Computed values

Pb8Se7Te (space group C2/m) (-1% biaxial strain in the (100) plane) was studied in r2SCAN, where its E_strain equals 1.424 meV per atom and its mean in-plane stress (negative in compression) equals -0.740 GPa.